{"formula": "wurtzite AlN", "sg": "P6_3mc", "case": "Mn dopant on an Al site (Mn_Al), charge +1, spin 3/2, about Cs symmetry, nucleus: Al with 4 N at 1.87 to 1.95 Å, 3.08 Å from the atom with the most spin", "xc": "PBEsol on HSE06 geometries", "remark": "the isotropic part lacks core polarization", "isotropic ²⁷Al hyperfine coupling a [MHz]": 5.62, "axial ²⁷Al hyperfine coupling b (A∥ = a + 2b) [MHz]": 0.88}
{"formula": "corundum (Al2O3)", "case": "Ta interstitial defect (Ta_i), charge +2, spin 1/2, about Ci symmetry, nucleus: Al with 6 O at 1.80 to 2.01 Å, 2.9 Å from the atom with the most spin, mean of 2 alike", "xc": "DD-PBE0 on HSE06 geometries", "remark": "this charge is never the stable one; the isotropic part lacks core polarization", "isotropic ²⁷Al hyperfine coupling a [MHz]": 8.15, "axial ²⁷Al hyperfine coupling b (A∥ = a + 2b) [MHz]": 0.57}